Compound  System  Method  Remark  Result
a regular As-As bond with added NH near the interface of Al2O3 on As-terminated GaAs(001)  1.0 Å into the GaAs from interface 1, the upper As-terminated (001) face of GaAs against Al2O3  TASK  one site in one model; one charge is only metastable; a lower structure may be missing; the passivant doesn't stay bonded at the defect; the defect moves or rebonds away from this site; includes a wider rearrangement of the stack; the same calculation in HSE06 missed its lab check  trap energy ET − EV for the 0/-1 transition, with respect to the GaAs valence band -0.12 eV
near-interface oxygen vacancy in the HfO2/Ga-terminated GaAs(001) stack  2.3 Å into the amorphous HfO2 from interface 2, the lower cation-terminated (001) face of GaAs against HfO2, at a site bonded to 3 Hf  TASK  one site in one model; one charge is only metastable; the glass itself may hold the carrier; the defect moves or rebonds away from this site; not converged with the cell's size; a charge may be bound only by the small cell; a lower structure may be missing; the same calculation in HSE06 missed its lab check  trap energy ET − EV for the +2/+1 transition, with respect to the GaAs valence band 2.44 eV
As vacancy near the pseudomorphic Al0.25Ga0.75As/GaAs(001) interface  distance into Al0.25Ga0.75As from interface 2: 7.8 Å, first coordination shell of 1 Al and 3 Ga  HISS  one site in one model; a metastable level in HSE06; not converged with the cell's size; the same calculation in HSE06 missed its lab check  trap energy ET − EV for the -1/-2 transition, with respect to the GaAs valence band 1.36 eV; trap energy ET − EV for the -2/-3 transition, with respect to the GaAs valence band 1.30 eV